HfB2 (P6/mmm), Y migration by the vacancy mechanism, on Hf's site, paired with a vacancy of Hf; PBEsol on r²SCAN geometries (remark: the same calculation in r2SCAN missed its lab check; may not be converged with the cell's size); diffusion activation energy at constant vacancy concentration 6.80 eV
amorphous Ga-Zn oxide (Ga:Zn = 1:2), O atom (of a hydroxyl; neighbours Ga at 1.92 Å (which has 4 O), Zn at 2.01 Å (4 O), Zn at 2.28 Å (5 O); H at 1.025 Å; 1.02 Å from the defect) at interstitial H (charge +1; as a hydroxyl; nearest metals Ga at 2.2 Å, Ga at 2.4 Å, Zn at 2.5 Å, Zn at 2.7 Å and Zn at 2.9 Å), 1 eV broadening, energy scale calibrated to ZnO's measured peak; r²SCAN with a full core hole (remark: not checked against measurements; a learned potential made the glass); O K-edge XAS cross section at the maximum of the sole peak 1.29 Mb
the aqueous cleavage of the Si-N bond of Si(OH)2F-NHSiH3 (a cluster model of silicon nitride) by HF with HCl, 3 further explicit waters, etchant at 1 mol/L, its parts already together, associative path; ωB97M-V/SMD//B3LYP-D4 (remark: this method missed its lab check; ωB97M-V's Si-N barriers are far below those from measured etch rates); free energy of activation ΔG_act (25 °C, max. rise from reactants or any prior minimum) 29.9 kJ/mol; per-bond log10 TST rate (rate in s⁻¹) for 1 M preassociated etchant at T = 25 °C 7.5
corundum (aluminium oxide), Re incorporated on the Al sublattice, net spin 3 μB at charge +1 and 2 μB at charge 0; HSE06 hybrid DFT (remark: such energies were too low in their lab check); vertical PL energy, conduction band electron captured by the defect at q = +1 2.30 eV; vertical electron photoionization energy of the defect in charge state 0 4.45 eV; classical (Franck-Condon) emission energy for radiative hole capture at charge 0 3.66 eV; vertical optical ionization energy, hole to the valence band, initial charge state +1 5.81 eV